Calculations on NaIrF6 (R-3) (+1.5% uniaxial strain along [1-100]) with HSE06 yield a magnetization M of 0.2 μB/atom. With revTPSS, we obtain for cubic CoFe$_2$Sn (F$\bar{4}$3m, no. 216) a magnetization M of 1.3 μB/atom. Calculations on cubic F$_6$Tl$_2$V (Fm$\bar{3}$m, no. 225) with optB88-vdW yield a magnetization M of 0.1 μB/atom. Calculations on tetragonal Co$_2$MgNb (P4/mmm, no. 123) with r2SCAN+SOC yield a magnetization M of 0.4 μB/atom. With r2SCAN-L, we obtain for HfTaMn2 (P4/mmm) a magnetization M of 0.1 μB/atom. Calculations on tetragonal Ir$_3$Mn (P4/mmm, no. 123) with HSE06 (remark: not the ground state) yield a magnetization M of 0.0 μB/atom. Calculations on CrAu5 (Pmmm) with PBEsol (remark: doubtful: it relaxed to a cell whose proportions differ from the given one's by over 8%) yield a magnetization M of 0.0 μB/atom. With PBEsol+U+SOC, we obtain for hexagonal manganese monoxide (P6$_3$mc, no. 186) (remark: not the ground state) a magnetization M of 2.5 μB/atom. With PBEsol+SOC, we obtain for tetragonal AlCo$_4$Ga$_5$Rh$_2$ (I4/mmm, no. 139) a magnetization M of 0.1 μB/atom. With PBEsol+SOC, we obtain for trigonal Co$_2$CuNi$_3$ (P$\bar{3}$m1, no. 164) (on the lattice of Ti3Co2Cu) a magnetization M of 1.0 μB/atom. With HSE06, we obtain for cubic Mg$_3$NiO$_4$ (Pm$\bar{3}$m, no. 221) (+3% uniaxial strain along [110], other dimensions held) a magnetization M of 0.0 μB/atom. With LDA+U, we obtain for cubic AuCu$_4$Er (F$\bar{4}$3m, no. 216) a magnetization M of 0.5 μB/atom. With MGGAC, we obtain for tetragonal AgCo$_2$Ni$_3$ (P4/mmm, no. 123) (+1.5% biaxial strain in the (001) plane) a magnetization M of 1.0 μB/atom. Calculations on Ti4MoCu3 (P4/mmm) (on the lattice of Ti4MoRu3) with BEEF-vdW yield a magnetization M of 0.2 μB/atom. With HSE06, we obtain for monoclinic nickel phosphorus triselenide (C2/m, no. 12) (+2.4% biaxial strain in the (001) plane) (remark: not the ground state) a magnetization M of 0.4 μB/atom. Calculations on monoclinic Au$_4$Cr (C2/m, no. 12) (+1.5% biaxial strain in the (001) plane) with PBEsol+SOC yield a magnetization M of 0.0 μB/atom. Calculations on L12 MnPd$_3$ (Pm$\bar{3}$m, no. 221) with LDA yield a magnetization M of 1.1 μB/atom. With HLE17, we obtain for rhombohedral CrInO$_2$ (R$\bar{3}$m, no. 166) (+1.5% biaxial strain in the (11-20) plane) a magnetization M of 0.8 μB/atom. With r2SCAN, we obtain for monoclinic TiY$_4$Zn$_6$Zr (C2/m, no. 12) (remark: doubtful: two programs disagree under PBEsol) a magnetization M of 0.0 μB/atom. With HSEsol, we obtain for tetragonal CoCu$_2$NPd (P4/mmm, no. 123) (-4.5% biaxial strain in the (001) plane) a magnetization M of 0.4 μB/atom. Calculations on trigonal NbReSe$_2$Te$_2$ (P3m1, no. 156) with vdW-DF yield a magnetization M of 0.0 μB/atom. Calculations on triclinic Ba$_2$LaO$_6$Ru (P$\bar{1}$, no. 2) (at 4 GPa) with vdW-DF-cx (remark: not the ground state) yield a magnetization M of 0.3 μB/atom. With LDA+U, we obtain for orthorhombic copper germanate (remark: not the ground state) a magnetization M of 0.2 μB/atom. Calculations on cubic Ca$_2$NiPd (Fm$\bar{3}$m, no. 225) (on the lattice of Ca2PtPd) with WC (remark: doubtful) yield a magnetization M of 0.0 μB/atom.